Calculated properties

cubic Ca1 Hg3 Te4 (P-43m)
functional: r²SCAN+rVV10
bulk modulus: 37 GPa

grumiplucite (Bi2HgS4)
functional: r²SCAN+rVV10
bulk modulus: 36 GPa

orthorhombic As1 Nb1 Ti1 (Pnma)
functional: DFT-r2SCAN
bulk modulus: 167 GPa

D022 NbPd3
functional: DFT-r2SCAN
bulk modulus: 217 GPa

Mg8Se7S (F-43m)
functional: DFT-r2SCAN
bulk modulus: 51 GPa

NaTl-type LiZn (Fd-3m)
functional: DFT-r2SCAN
bulk modulus: 47 GPa

tetragonal Cu1 Mn31 N32 (I4/mmm)
functional: DFT-r2SCAN
bulk modulus: 211 GPa

tetragonal Pb1 Po2 (I4/mcm)
functional: r²SCAN+rVV10
bulk modulus: 41 GPa

tetragonal Nb1 Sb1 Sc1 (I4/mmm)
functional: r²SCAN+rVV10
bulk modulus: 115 GPa

Cd3Te2S (Imm2)
functional: r²SCAN+rVV10
bulk modulus: 48 GPa

triclinic Hf14 Mo1 O32 Zr1 (P1)
functional: DFT-r2SCAN
bulk modulus: 211 GPa

monoclinic Lu1 O8 Sc1 Ta2 (P2)
functional: DFT-r2SCAN
bulk modulus: 168 GPa

monoclinic C2 Nb1 Ti2 (C2/c)
functional: DFT-r2SCAN
bulk modulus: 194 GPa

Y2W3O12 (C2/c)
functional: DFT-r2SCAN
bulk modulus: 80 GPa

monoclinic Ca1 Sb1 Se4 Y1 (P2/m)
functional: r²SCAN+rVV10
bulk modulus: 46 GPa

tetragonal Bi1 Ga2 Sb1 (I-42d)
functional: DFT-PBEsol
bulk modulus: 46 GPa

Cs4OBr2 (I4/mmm)
functional: DFT-r2SCAN
bulk modulus: 13 GPa

trigonal As2 Mg1 O6 (P-31m), spin polarization neglected
functional: r²SCAN+U
bulk modulus: 152 GPa

orthorhombic ordered Sn0.5Ge0.5O2 (Cmmm)
functional: DFT-r2SCAN
bulk modulus: 229 GPa

triclinic Be8 Cd15 Nb1 O24 (P1)
functional: DFT-r2SCAN
bulk modulus: 110 GPa

orthorhombic Al1 Ni1 Pd4 (Cmmm)
functional: DFT-r2SCAN
bulk modulus: 177 GPa

BaYMg17 (R3m)
functional: DFT (LDA)
bulk modulus: 38 GPa

rhombohedral Al3 Mn1 Ta2 (R-3m)
functional: DFT-r2SCAN
bulk modulus: 161 GPa

triclinic O5 Si2 Sr1 (P-1)
functional: r²SCAN+rVV10
bulk modulus: 137 GPa

orthorhombic Pd1 Si2 Y3 (Pnma)
functional: DFT-r2SCAN
bulk modulus: 82 GPa

rhombohedral Hf4 N5 U1 (R-3m)
functional: DFT-r2SCAN
bulk modulus: 255 GPa

YWB4 (Immm)
functional: DFT-r2SCAN
bulk modulus: 242 GPa

tetragonal O1 Te1 Zr1 (P4/nmm)
functional: r²SCAN+D4
bulk modulus: 51 GPa

orthorhombic Cd7 P10 (Fdd2)
functional: DFT-r2SCAN
bulk modulus: 62 GPa

tetragonal As4 Cd1 Ge1 In2 (I-42m)
functional: r²SCAN+rVV10
bulk modulus: 62 GPa

hexagonal Sn3 Zn1 Zr5 (P6_3/mcm)
functional: DFT-r2SCAN
bulk modulus: 115 GPa

orthorhombic Al1 Co3 Si5 (Imm2)
functional: DFT-r2SCAN
bulk modulus: 181 GPa